Simulation summary

compound; symmetry; method; remark; result
Cu2HgSiS4 (010) on top of hexagonal ZnS (10-10) [4H polytype]; -; r2SCAN+rVV10; -; "ideal work of separation 0.556 J/m^2; smallest cross-interface atomic separation 2.28 Å; interface dipole potential -0.306 eV"
orthorhombic Fe5Ni; Cmmm; r²SCAN; -; "modulus of elasticity in shear 78 GPa; modulus of elasticity in tension 205 GPa"
GaAs (110)/ZrGeTe4 (010) heterointerface; -; r2SCAN+rVV10 with HSE06 band edges; -; "valence band offset of the film with respect to the substrate 0.0813 eV; conduction band offset of the film with respect to the substrate 0.749 eV"
P63/mmc K3P(10-10) on Fd-3m Si(111); -; r2SCAN+rVV10; -; smallest cross-interface atomic separation 2.26 Å
Al3Pd/SiO2 interface; -; r2SCAN with HSE06 band edges; "a learned potential made the glass; doubtful"; Schottky barrier to the valence band 5.24 eV
PtSe2 (0001) on top of Ca4As2O (001); -; r2SCAN+rVV10; this method failed a lab check: work of separation; ideal work of separation 0.635 J/m^2
PtSSe on PbI2; -; HSE06 with r2SCAN's spin-orbit shift; -; "calculated energy gap of the bottom layer 2.54 eV; calculated energy gap of the top layer 2.11 eV"
ZnO (10-10)/TaON (100) heterointerface; -; r2SCAN+rVV10 with HSE06 band edges; -; "valence band offset of the film with respect to the substrate 0.468 eV; conduction band offset of the film with respect to the substrate -0.0878 eV"
Pt (100) on top of BiOBr (001), fit 2; -; r2SCAN+rVV10; this method failed a lab check: work of separation; ideal work of separation 0.588 J/m^2
Cu2ZnSiS4 (010) on top of LiI (110), fit 2; -; r2SCAN+rVV10; -; "ideal work of separation 0.520 J/m^2; smallest cross-interface atomic separation 2.48 Å; interface dipole potential 0.389 eV"
Pm-3m NbRh3(110) on Cc Cu2GeSe3(010); -; r2SCAN+rVV10; -; "smallest cross-interface atomic separation 2.42 Å; interface dipole potential -0.826 eV"
Fm-3m Ag(111) on I-42d CuAlSe2(103); -; r2SCAN+rVV10; this method failed a lab check: work of separation; ideal work of separation 1.03 J/m^2
orthorhombic Er6Pd2Al; Immm; r²SCAN; -; cell volume per atom 25 Å³ per atom
cubic ZrO2 (110)/CaWO4 (001) heterointerface; -; r2SCAN+rVV10 with HSE06 band edges; -; "valence band offset of the film with respect to the substrate 1.38 eV; conduction band offset of the film with respect to the substrate 0.792 eV"
SrIn2P2 (0001)/RbYS2 (0001) heterointerface, fit 2; -; r2SCAN+rVV10 with HSE06 band edges; -; "valence band offset of the film with respect to the substrate 0.0365 eV; conduction band offset of the film with respect to the substrate -2.18 eV"
Cu3Au (111) on HfO2 (101) (tetragonal zirconia type); -; r2SCAN+rVV10 with HSE06 band edges; -; Schottky barrier to the conduction band 2.36 eV
2D heterostructure Mo0.5W0.5Te2/ZrNCl; -; r2SCAN+rVV10; -; "interlayer binding energy per unit area 14.1 meV Å⁻²; interlayer distance 3.59 Å; interface dipole energy 0.107 eV"
Pd (111) on In2O3 (110) (bixbyite type); -; r2SCAN+rVV10; this method failed a lab check: a work of adhesion's change between two substrates; "ideal work of separation 1.77 J/m^2; work of adhesion (limited to the metal's work of cohesion) 1.77 J/m^2; contact angle θ 93.5 deg"
AlN/In0.125Al0.875N heterostructure, strained to AlN (0001); -; HSE06+SOC; -; "conduction band offset of the second layer with respect to the first layer -0.892 eV; calculated energy gap of the first layer 5.64 eV; calculated energy gap of the second layer 4.46 eV"
AuZn (110) on a RbHgF3 (110) substrate; -; r2SCAN+rVV10 with HSE06 band edges; this method failed a lab check: a barrier's change between two metals on one substrate; "Schottky barrier to the conduction band 0.313 eV; Schottky barrier to the valence band 1.91 eV"
R-3c LaAlO3(0001) on Fm-3m K2Pt(111); -; r2SCAN+rVV10 with HSE06 band edges; -; "valence band offset of the film with respect to the substrate -3.02 eV; conduction band offset of the film with respect to the substrate 0.397 eV"
SiC (110) (F-43m) on top of CrN (100); -; r2SCAN+rVV10; -; "ideal work of separation 3.23 J/m^2; smallest cross-interface atomic separation 1.86 Å; interface dipole potential 1.90 eV"
Fe (100) on top of orthorhombic BaTiO3 (100); -; r2SCAN+rVV10; this method failed a lab check: work of separation; ideal work of separation 2.90 J/m^2
Rb3AuO (110) on top of Ba2TiO4 (10-1); -; r2SCAN+rVV10; -; "ideal work of separation 0.714 J/m^2; smallest cross-interface atomic separation 2.37 Å; interface dipole potential -2.42 eV"